Relaxed structures from a DFT study of Be on Si's site next to vanadium (V, which isn't a vacancy) on Si's site in SiC (P63mc)

They can include metastable forms and reference structures, such as a clean host or a free molecule. Learned potentials proposed many of the starting structures, and made any amorphous part.

A periodic cell (BeC200Si198V, net moment 1 μB), relaxed in r2SCAN:
400
Lattice="15.3893 0 0 -7.6947 13.3275 0 0 0 20.1545" pbc="T T T"
Si 0 0 -0.001
Si 3.078 0 0
Si 6.155 0 0.001
Si 9.233 0 0.001
Si 12.311 0 0
Si -1.539 2.665 -0.001
Si 1.539 2.665 -0.001
Si 4.616 2.664 0
Si 7.694 2.665 0
Si 10.772 2.665 0
Si -3.078 5.331 0
Si -0.001 5.331 0
Si 3.077 5.33 -0.002
Si 6.156 5.33 -0.001
Si 9.233 5.331 0
Si -4.617 7.997 0
Si -1.54 7.997 0
Si 1.538 7.997 0
Si 4.616 7.996 0
Si 7.695 7.997 -0.001
Si -6.156 10.662 -0.001
Si -3.078 10.663 0.001
Si -0.001 10.663 0.001
Si 3.077 10.662 0
Si 6.155 10.662 -0.001
C -0.001 0 1.887
C 3.077 -0.001 1.888
C 6.154 -0.001 1.888
C 9.232 0 1.888
C 12.31 0 1.888
C -1.54 2.665 1.888
C 1.538 2.665 1.888
C 4.616 2.663 1.888
C 7.694 2.665 1.888
C 10.772 2.665 1.889
C -3.079 5.331 1.889
C -0.001 5.331 1.888
C 3.076 5.331 1.887
C 6.156 5.33 1.887
C 9.233 5.331 1.889
C -4.618 7.997 1.888
C -1.54 7.997 1.889
C 1.538 7.996 1.889
C 4.616 7.996 1.889
C 7.694 7.996 1.888
C -6.156 10.662 1.888
C -3.079 10.663 1.89
C -0.001 10.662 1.888
C 3.077 10.662 1.889
C 6.155 10.662 1.888
Si -0.001 1.776 2.519
Si 3.076 1.773 2.522
Si 6.156 1.774 2.522
Si 9.232 1.776 2.521
Si 12.31 1.777 2.519
Si -1.54 4.442 2.519
Si 1.538 4.441 2.518
Si 4.616 4.441 2.514
Si 7.694 4.441 2.519
Si 10.772 4.442 2.52
Si -3.079 7.108 2.519
Si -0.001 7.108 2.519
Si 3.077 7.107 2.518
Si 6.155 7.107 2.518
Si 9.233 7.108 2.519
Si -4.617 9.774 2.519
Si -1.54 9.775 2.52
Si 1.537 9.774 2.52
Si 4.616 9.773 2.519
Si 7.694 9.774 2.518
Si -6.156 12.439 2.522
Si -3.079 12.441 2.528
Si -0.002 12.44 2.524
Si 3.076 12.439 2.52
Si 6.155 12.439 2.519
C -0.001 1.777 4.415
C 3.075 1.773 4.415
C 6.157 1.774 4.414
C 9.232 1.777 4.416
C 12.31 1.777 4.415
C -1.54 4.442 4.415
C 1.537 4.442 4.414
C 4.615 4.446 4.409
C 7.694 4.441 4.415
C 10.772 4.442 4.415
C -3.079 7.108 4.415
C -0.001 7.108 4.415
C 3.077 7.107 4.415
C 6.155 7.106 4.415
C 9.233 7.107 4.415
C -4.618 9.774 4.415
C -1.539 9.774 4.415
C 1.538 9.773 4.415
C 4.615 9.772 4.415
C 7.693 9.772 4.414
C -6.157 12.439 4.413
C -3.08 12.441 4.42
C -0.004 12.441 4.414
C 3.076 12.439 4.415
C 6.153 12.438 4.414
Si 12.309 -0.001 5.038
Si 1.54 2.665 5.035
Si 4.617 2.651 5.031
Si 7.691 2.663 5.04
Si 10.77 2.664 5.038
Si 13.849 2.665 5.037
Si -3.079 5.331 5.037
Si -0.001 5.331 5.037
Si 3.077 5.328 5.037
Si 6.155 5.327 5.037
Si 9.233 5.33 5.038
Si -4.617 7.998 5.037
Si -1.54 7.999 5.037
Si 1.537 7.997 5.037
Si 4.616 7.995 5.037
Si 7.694 7.995 5.036
Si -6.157 10.664 5.034
Si -3.077 10.667 5.036
Si -0.002 10.667 5.039
Si 3.076 10.662 5.037
Si 6.154 10.661 5.036
Si -7.695 13.325 5.036
Si 1.533 13.326 5.041
Si 3.082 0 5.07
Si 6.147 0.003 5.074
C 3.061 0.002 6.94
C 6.156 0.012 6.933
C 9.235 0.003 6.93
C 12.308 0 6.927
C 15.378 0.001 6.928
C 1.531 2.667 6.925
C 7.7 2.663 6.929
C 10.773 2.666 6.928
C 13.847 2.666 6.928
C 4.616 2.78 6.887
C -3.079 5.332 6.928
C -0.003 5.332 6.927
C 3.074 5.335 6.927
C 6.157 5.334 6.927
C 9.235 5.33 6.928
C -4.617 7.997 6.928
C -1.54 7.998 6.927
C 1.538 7.998 6.927
C 4.616 7.995 6.928
C 7.693 7.995 6.926
C -3.076 10.664 6.926
C -0.001 10.663 6.928
C 3.077 10.661 6.927
C 6.153 10.661 6.927
C 9.228 10.657 6.926
Si 1.548 0.883 7.528
Si -4.614 11.564 7.526
Be 4.605 0.709 7.59
Si 7.668 0.877 7.553
Si 10.768 0.887 7.556
Si 13.845 0.888 7.555
Si 3.065 3.541 7.564
Si 6.167 3.539 7.566
Si -0.005 3.554 7.556
Si 9.234 3.551 7.558
Si 12.309 3.554 7.557
Si -1.541 6.221 7.556
Si 1.532 6.221 7.559
Si 4.616 6.216 7.558
Si 7.699 6.218 7.559
Si 10.773 6.22 7.557
Si -3.077 8.89 7.555
Si -0.004 8.889 7.558
Si 3.077 8.886 7.557
Si 6.154 8.884 7.556
Si 9.234 8.883 7.556
Si -1.545 11.582 7.55
Si 1.536 11.555 7.555
Si 4.614 11.551 7.556
Si 7.692 11.552 7.552
C 1.482 0.931 9.437
C -4.608 11.485 9.434
C 4.65 0.905 9.485
C 7.7 0.889 9.456
C 10.771 0.89 9.454
C 13.84 0.89 9.453
C -0.008 3.565 9.454
C 3.074 3.561 9.456
C 6.16 3.556 9.457
C 9.233 3.554 9.455
C 12.309 3.555 9.454
C -1.541 6.22 9.453
C 1.537 6.222 9.455
C 4.617 6.22 9.455
C 7.695 6.218 9.454
C 10.772 6.219 9.454
C -3.073 8.876 9.453
C 0.001 8.884 9.454
C 3.078 8.885 9.454
C 6.155 8.884 9.453
C 9.23 8.878 9.453
C -1.532 11.547 9.453
C 7.692 11.55 9.451
C 1.541 11.55 9.454
C 4.616 11.55 9.453
V 3.094 0.013 9.977
Si 9.234 -0.001 10.077
Si 12.305 -0.001 10.078
Si 1.533 2.694 10.084
Si 4.614 2.674 10.075
Si 7.697 2.662 10.078
Si 10.771 2.666 10.077
Si 13.846 2.668 10.077
Si -3.079 5.331 10.077
Si -0.003 5.338 10.079
Si 3.077 5.338 10.078
Si 6.156 5.332 10.079
Si 9.234 5.329 10.077
Si -4.616 7.994 10.077
Si -1.534 7.994 10.078
Si 1.539 7.999 10.077
Si 4.616 7.997 10.077
Si 7.691 7.993 10.078
Si -3.052 10.648 10.079
Si 0.005 10.661 10.075
Si 3.077 10.662 10.076
Si 6.151 10.66 10.076
Si 9.219 10.651 10.08
Si -1.526 13.321 10.079
Si 7.675 13.321 10.081
C 3.08 0.002 11.953
C 6.167 -0.001 11.97
C 9.237 0 11.968
C 12.311 0 11.967
C 15.385 0.001 11.965
C -1.54 2.667 11.966
C 1.537 2.671 11.967
C 4.621 2.676 11.967
C 7.696 2.666 11.967
C 10.773 2.666 11.967
C -3.078 5.332 11.966
C -0.001 5.334 11.968
C 3.078 5.334 11.967
C 6.157 5.334 11.968
C 9.234 5.331 11.967
C -4.616 7.997 11.966
C -1.537 7.996 11.967
C 1.54 7.997 11.967
C 4.617 7.997 11.967
C 7.694 7.996 11.967
C -3.074 10.659 11.965
C 0.003 10.662 11.967
C 3.079 10.662 11.967
C 6.156 10.662 11.966
C 9.233 10.659 11.964
Si -0.002 1.78 12.597
Si 3.083 1.792 12.586
Si 6.158 1.779 12.596
Si 9.235 1.777 12.598
Si 12.31 1.777 12.597
Si -1.54 4.444 12.598
Si 1.538 4.449 12.6
Si 4.618 4.449 12.6
Si 7.695 4.443 12.598
Si 10.773 4.443 12.597
Si -3.077 7.108 12.597
Si 0.001 7.11 12.599
Si 3.078 7.11 12.598
Si 6.156 7.109 12.598
Si 9.234 7.108 12.597
Si -4.615 9.772 12.596
Si -1.533 9.772 12.599
Si 1.541 9.774 12.598
Si 4.616 9.774 12.597
Si 7.692 9.771 12.598
Si -6.164 12.435 12.584
Si -3.062 12.436 12.586
Si 0.007 12.438 12.601
Si 3.078 12.439 12.598
Si 6.151 12.438 12.598
C 0 1.778 14.49
C 3.078 1.778 14.485
C 6.156 1.778 14.491
C 9.234 1.777 14.493
C 12.312 1.777 14.493
C -1.539 4.443 14.493
C 1.539 4.445 14.494
C 4.617 4.445 14.494
C 7.695 4.443 14.493
C 10.773 4.443 14.493
C -3.077 7.109 14.492
C 0.001 7.109 14.494
C 3.078 7.109 14.493
C 6.156 7.109 14.493
C 9.234 7.109 14.492
C -4.616 9.774 14.49
C -1.537 9.774 14.493
C 1.54 9.774 14.493
C 4.617 9.774 14.493
C 7.695 9.774 14.492
C -6.155 12.44 14.483
C -3.077 12.44 14.485
C 0.003 12.438 14.495
C 3.079 12.439 14.494
C 6.156 12.439 14.492
Si 0 0.001 15.113
Si 3.079 0.001 15.109
Si 6.158 0.001 15.113
Si 9.235 0 15.118
Si 12.311 0.001 15.117
Si -1.54 2.666 15.116
Si 1.539 2.667 15.113
Si 4.618 2.667 15.113
Si 7.695 2.666 15.116
Si 10.773 2.666 15.116
Si -3.078 5.331 15.116
Si 0 5.332 15.117
Si 3.078 5.333 15.118
Si 6.157 5.332 15.117
Si 9.234 5.331 15.116
Si -4.616 7.997 15.115
Si -1.539 7.997 15.117
Si 1.539 7.997 15.117
Si 4.617 7.997 15.117
Si 7.695 7.997 15.116
Si -6.155 10.662 15.113
Si -3.077 10.662 15.113
Si 0.002 10.662 15.118
Si 3.078 10.662 15.117
Si 6.156 10.662 15.116
C 0.001 0 17.002
C 3.078 0 16.999
C 6.155 0 17.002
C 9.234 0 17.006
C 12.312 0 17.005
C -1.539 2.666 17.004
C 1.54 2.665 17.002
C 4.616 2.665 17.002
C 7.695 2.666 17.004
C 10.773 2.666 17.005
C -3.078 5.331 17.005
C 0 5.331 17.005
C 3.078 5.332 17.005
C 6.156 5.331 17.005
C 9.234 5.331 17.005
C -4.617 7.997 17.004
C -1.539 7.997 17.005
C 1.539 7.997 17.006
C 4.617 7.997 17.005
C 7.695 7.997 17.005
C -6.155 10.663 17.002
C -3.078 10.663 17.002
C 0 10.662 17.006
C 3.078 10.662 17.005
C 6.156 10.662 17.005
Si 1.54 0.888 17.633
Si 4.617 0.888 17.634
Si 7.694 0.889 17.636
Si 10.773 0.889 17.636
Si 13.851 0.889 17.635
Si 0 3.554 17.635
Si 3.078 3.554 17.635
Si 6.156 3.554 17.635
Si 9.233 3.554 17.636
Si 12.311 3.554 17.636
Si -1.539 6.22 17.636
Si 1.539 6.22 17.636
Si 4.617 6.22 17.636
Si 7.695 6.22 17.636
Si 10.772 6.22 17.636
Si -3.078 8.886 17.635
Si 0 8.885 17.637
Si 3.078 8.885 17.636
Si 6.156 8.885 17.636
Si 9.234 8.886 17.635
Si -4.617 11.551 17.633
Si -1.539 11.551 17.635
Si 1.539 11.551 17.637
Si 4.617 11.551 17.636
Si 7.695 11.551 17.634
C 1.539 0.888 19.529
C 4.616 0.888 19.529
C 7.694 0.888 19.53
C 10.772 0.889 19.531
C 13.85 0.888 19.53
C 0 3.554 19.53
C 3.077 3.553 19.53
C 6.155 3.553 19.53
C 9.233 3.554 19.531
C 12.311 3.554 19.531
C -1.539 6.22 19.531
C 1.538 6.22 19.531
C 4.616 6.219 19.531
C 7.695 6.22 19.531
C 10.772 6.22 19.531
C -3.078 8.886 19.53
C 0 8.885 19.531
C 3.078 8.885 19.531
C 6.155 8.885 19.531
C 9.233 8.885 19.53
C -4.617 11.551 19.529
C -1.539 11.551 19.53
C 1.539 11.551 19.531
C 4.616 11.551 19.531
C 7.694 11.551 19.529

A periodic cell (BeC200Si198V, charge -1), relaxed in r2SCAN:
400
Lattice="15.3893 0 0 -7.6947 13.3275 0 0 0 20.1545" pbc="T T T"
Si 0.002 -0.001 0.004
Si 6.154 -0.001 0.003
Si 9.233 0 0.001
Si 12.312 0 0.002
Si -1.538 2.665 0.002
Si 1.539 2.664 0.003
Si 4.616 2.665 0.002
Si 7.694 2.665 0.001
Si 10.773 2.665 0.001
Si -3.078 5.332 0.001
Si 0 5.331 0.001
Si 3.078 5.331 0.001
Si 6.156 5.331 0.001
Si 9.234 5.332 0.001
Si -4.617 7.998 0.003
Si -1.54 7.997 0.001
Si 1.538 7.997 0
Si 4.617 7.997 0.001
Si 7.695 7.997 0.002
Si -6.154 10.663 0.006
Si -3.079 10.663 0.005
Si -0.001 10.662 0.001
Si 3.078 10.663 0.001
Si 6.157 10.662 0.003
Si -4.617 13.326 0.006
C 0.002 -0.001 1.891
C 6.155 -0.001 1.89
C 9.234 0 1.888
C 12.312 0 1.889
C -1.538 2.665 1.889
C 1.539 2.665 1.888
C 4.617 2.665 1.888
C 7.695 2.665 1.888
C 10.773 2.665 1.889
C -3.077 5.331 1.888
C 0 5.331 1.888
C 3.078 5.331 1.888
C 6.156 5.331 1.888
C 9.234 5.331 1.888
C -4.616 7.998 1.89
C -1.539 7.996 1.887
C 1.539 7.996 1.888
C 4.617 7.997 1.888
C 7.695 7.997 1.888
C -6.154 10.662 1.891
C -3.078 10.662 1.89
C 0 10.662 1.887
C 3.078 10.662 1.888
C 6.157 10.662 1.888
C -4.616 13.326 1.891
Si 0.002 1.775 2.524
Si 3.078 1.774 2.528
Si 6.154 1.776 2.522
Si 9.233 1.777 2.521
Si 12.313 1.776 2.521
Si -1.539 4.442 2.521
Si 1.539 4.44 2.522
Si 4.617 4.441 2.522
Si 7.695 4.443 2.521
Si 10.773 4.443 2.521
Si -3.078 7.109 2.522
Si -0.001 7.108 2.52
Si 3.078 7.108 2.52
Si 6.157 7.109 2.522
Si 9.234 7.11 2.522
Si -4.616 9.777 2.535
Si -1.54 9.774 2.526
Si 1.539 9.774 2.52
Si 4.619 9.774 2.522
Si 7.698 9.775 2.528
Si -6.152 12.437 2.536
Si -3.08 12.437 2.535
Si -0.001 12.439 2.522
Si 3.079 12.439 2.521
Si 6.159 12.438 2.524
C 0.001 1.776 4.416
C 3.079 1.775 4.413
C 6.156 1.778 4.414
C 9.234 1.777 4.415
C 12.312 1.777 4.415
C -1.538 4.441 4.415
C 1.54 4.441 4.415
C 4.617 4.442 4.414
C 7.695 4.442 4.414
C 10.773 4.442 4.415
C -3.077 7.107 4.415
C 0.001 7.106 4.414
C 3.079 7.108 4.414
C 6.156 7.108 4.414
C 9.233 7.107 4.414
C -4.614 9.775 4.423
C -1.537 9.773 4.412
C 1.541 9.773 4.414
C 4.618 9.774 4.415
C 7.697 9.774 4.413
C -6.152 12.437 4.422
C -3.078 12.436 4.423
C 0.001 12.439 4.415
C 3.079 12.439 4.415
C 6.158 12.439 4.416
Si 9.233 -0.001 5.039
Si -1.535 2.663 5.04
Si 1.544 2.66 5.044
Si 4.613 2.662 5.043
Si 7.693 2.665 5.038
Si 10.773 2.665 5.038
Si -3.077 5.332 5.039
Si 0.002 5.329 5.038
Si 3.078 5.33 5.038
Si 6.155 5.331 5.039
Si 9.233 5.333 5.038
Si -4.618 8.003 5.04
Si -1.538 7.999 5.038
Si 1.54 7.996 5.037
Si 4.618 7.997 5.038
Si 7.696 8.002 5.043
Si -0.002 10.66 5.038
Si 3.08 10.661 5.038
Si 6.163 10.66 5.044
Si -7.685 13.322 5.046
Si -1.545 13.326 5.04
Si 4.621 13.326 5.04
Si -6.148 10.665 5.088
Si -3.081 10.664 5.084
Si -4.616 13.319 5.088
C 3.082 0.005 6.937
C 6.157 0.005 6.925
C 9.235 0.001 6.928
C 12.313 0 6.928
C -1.538 2.664 6.928
C 1.536 2.665 6.93
C 4.622 2.668 6.93
C 7.696 2.667 6.927
C 10.773 2.665 6.927
C 0.001 5.328 6.927
C 3.078 5.331 6.927
C 6.157 5.331 6.928
C 9.233 5.33 6.927
C 12.311 5.329 6.928
C -1.536 7.986 6.928
C 1.54 7.996 6.927
C 4.617 7.996 6.927
C 7.695 7.99 6.93
C 10.769 7.993 6.925
C -3.059 10.651 6.945
C 0.011 10.664 6.928
C 3.081 10.663 6.927
C 6.155 10.664 6.93
C 9.231 10.656 6.937
C -7.691 13.325 6.931
Si 1.572 0.861 7.546
Si 4.586 0.867 7.543
Si -3.084 8.903 7.523
Si -0.003 8.887 7.549
Si 9.237 8.922 7.543
Be -4.611 11.547 7.477
Si -1.558 11.547 7.523
Si 7.735 11.536 7.546
Si 7.69 0.888 7.553
Si 10.775 0.887 7.555
Si 13.862 0.882 7.555
Si 0.006 3.549 7.554
Si 3.078 3.548 7.552
Si 6.153 3.553 7.554
Si 9.233 3.554 7.555
Si 12.314 3.552 7.555
Si -1.537 6.217 7.553
Si 1.539 6.218 7.554
Si 4.617 6.219 7.555
Si 7.694 6.223 7.554
Si 10.771 6.224 7.553
Si 3.079 8.886 7.554
Si 6.161 8.888 7.552
Si 4.624 11.548 7.554
Si 1.542 11.55 7.553
C -3.094 8.807 9.432
C -1.479 11.603 9.432
C 1.539 0.892 9.453
C 4.619 0.9 9.452
C 7.703 0.902 9.452
C 10.775 0.889 9.453
C 13.853 0.887 9.454
C 0 3.552 9.453
C 3.077 3.557 9.453
C 6.156 3.558 9.454
C 9.235 3.553 9.453
C 12.312 3.552 9.453
C -1.536 6.21 9.452
C 1.538 6.22 9.453
C 4.615 6.22 9.453
C 7.692 6.217 9.454
C 10.765 6.206 9.452
C -0.002 8.886 9.45
C 3.077 8.885 9.453
C 6.152 8.884 9.453
C 9.225 8.878 9.452
C 7.691 11.549 9.453
C -4.646 11.568 9.529
C 1.549 11.553 9.452
C 4.618 11.551 9.453
V -3.102 10.676 9.947
Si 3.083 0.012 10.072
Si 6.156 0.032 10.074
Si 9.236 0.003 10.073
Si 12.315 0 10.073
Si -1.537 2.662 10.073
Si 1.54 2.662 10.072
Si 4.615 2.67 10.072
Si 7.695 2.673 10.075
Si 10.773 2.665 10.074
Si 0.003 5.326 10.075
Si 3.077 5.331 10.073
Si 6.154 5.332 10.074
Si 9.228 5.327 10.075
Si 12.31 5.328 10.073
Si -1.531 7.986 10.075
Si 1.54 7.996 10.073
Si 4.617 7.997 10.073
Si 7.69 7.996 10.072
Si 10.745 7.981 10.074
Si 0.013 10.661 10.075
Si 3.084 10.662 10.075
Si 6.159 10.662 10.072
Si 9.225 10.652 10.072
Si -7.688 13.324 10.069
C -3.079 10.663 11.949
C -0.001 0.001 11.965
C 3.074 0.013 11.971
C 6.156 0.007 11.964
C 9.233 0.001 11.965
C 12.311 0 11.966
C -1.539 2.666 11.966
C 1.538 2.669 11.967
C 4.616 2.67 11.967
C 7.694 2.668 11.967
C 10.772 2.666 11.966
C 0 5.331 11.966
C 3.076 5.333 11.966
C 6.154 5.332 11.967
C 9.231 5.33 11.967
C 12.31 5.331 11.965
C -1.539 7.993 11.963
C 1.538 7.997 11.965
C 4.615 7.997 11.966
C 7.69 7.996 11.967
C 10.767 7.993 11.964
C 0.003 10.664 11.963
C 3.078 10.662 11.966
C 6.152 10.661 11.967
C 9.22 10.659 11.971
Si 0.001 1.776 12.594
Si 3.076 1.783 12.599
Si 6.154 1.782 12.597
Si 9.233 1.779 12.595
Si 12.312 1.777 12.594
Si -1.54 4.442 12.594
Si 1.538 4.443 12.596
Si 4.615 4.444 12.596
Si 7.692 4.444 12.597
Si 10.771 4.443 12.595
Si -3.081 7.107 12.592
Si 0 7.107 12.595
Si 3.077 7.109 12.595
Si 6.154 7.108 12.596
Si 9.228 7.107 12.597
Si -4.629 9.774 12.58
Si -1.537 9.773 12.578
Si 1.54 9.774 12.595
Si 4.616 9.774 12.596
Si 7.689 9.772 12.599
Si -6.157 12.44 12.592
Si -3.085 12.449 12.58
Si -0.001 12.442 12.592
Si 3.078 12.44 12.594
Si 6.157 12.439 12.594
C 0 1.778 14.492
C 3.077 1.781 14.495
C 6.154 1.779 14.493
C 9.233 1.778 14.492
C 12.311 1.777 14.492
C -1.54 4.443 14.492
C 1.538 4.444 14.493
C 4.616 4.444 14.493
C 7.693 4.443 14.493
C 10.771 4.443 14.492
C -3.079 7.108 14.489
C -0.001 7.109 14.491
C 3.076 7.109 14.492
C 6.154 7.108 14.493
C 9.231 7.108 14.493
C -4.618 9.774 14.484
C -1.54 9.774 14.482
C 1.538 9.774 14.491
C 4.615 9.774 14.493
C 7.691 9.772 14.495
C -6.157 12.44 14.491
C -3.079 12.44 14.484
C -0.001 12.44 14.489
C 3.077 12.44 14.492
C 6.155 12.439 14.492
Si 0 0 15.114
Si 3.077 0.001 15.111
Si 6.154 0.001 15.111
Si 9.233 0.001 15.114
Si 12.311 0 15.115
Si -1.539 2.666 15.115
Si 1.538 2.667 15.116
Si 4.615 2.667 15.117
Si 7.694 2.666 15.116
Si 10.772 2.666 15.115
Si -3.079 5.331 15.114
Si -0.001 5.331 15.115
Si 3.077 5.332 15.115
Si 6.154 5.332 15.116
Si 9.232 5.332 15.116
Si -4.618 7.998 15.111
Si -1.541 7.998 15.111
Si 1.538 7.997 15.114
Si 4.615 7.997 15.115
Si 7.692 7.997 15.117
Si -6.157 10.663 15.111
Si -3.079 10.663 15.106
Si -0.002 10.663 15.111
Si 3.077 10.663 15.115
Si 6.154 10.662 15.116
C 0 0 17.004
C 3.078 0 17.002
C 6.154 0 17.002
C 9.233 0 17.003
C 12.311 0 17.004
C -1.539 2.666 17.004
C 1.538 2.666 17.005
C 4.616 2.666 17.006
C 7.694 2.666 17.005
C 10.772 2.666 17.004
C -3.079 5.332 17.003
C -0.001 5.332 17.004
C 3.077 5.332 17.005
C 6.155 5.331 17.005
C 9.233 5.331 17.005
C -4.617 7.998 17.002
C -1.54 7.998 17.001
C 1.538 7.997 17.004
C 4.616 7.997 17.005
C 7.694 7.997 17.006
C -6.156 10.662 17.002
C -3.079 10.662 16.999
C -0.002 10.662 17.001
C 3.077 10.663 17.004
C 6.155 10.663 17.005
Si 1.539 0.888 17.636
Si 4.616 0.888 17.636
Si 7.693 0.888 17.635
Si 10.772 0.889 17.636
Si 13.851 0.888 17.636
Si -0.001 3.554 17.636
Si 3.077 3.554 17.637
Si 6.155 3.554 17.637
Si 9.233 3.554 17.636
Si 12.311 3.554 17.636
Si -1.54 6.221 17.634
Si 1.538 6.22 17.636
Si 4.616 6.22 17.636
Si 7.694 6.22 17.637
Si 10.772 6.221 17.635
Si -3.079 8.887 17.634
Si -0.001 8.886 17.634
Si 3.077 8.886 17.636
Si 6.155 8.886 17.637
Si 9.233 8.886 17.636
Si -4.617 11.551 17.635
Si -1.541 11.551 17.634
Si 1.538 11.551 17.634
Si 4.616 11.551 17.636
Si 7.695 11.551 17.636
C 1.54 0.888 19.531
C 4.616 0.888 19.531
C 7.694 0.888 19.53
C 10.772 0.888 19.53
C 13.851 0.888 19.531
C 0 3.554 19.531
C 3.078 3.554 19.531
C 6.156 3.554 19.531
C 9.234 3.554 19.531
C 12.311 3.554 19.53
C -1.539 6.22 19.529
C 1.539 6.22 19.53
C 4.617 6.22 19.531
C 7.695 6.22 19.531
C 10.772 6.221 19.53
C -3.078 8.886 19.529
C 0 8.885 19.529
C 3.078 8.885 19.53
C 6.156 8.885 19.531
C 9.234 8.886 19.531
C -4.616 11.55 19.53
C -1.54 11.55 19.529
C 1.538 11.551 19.529
C 4.617 11.551 19.531
C 7.695 11.55 19.531
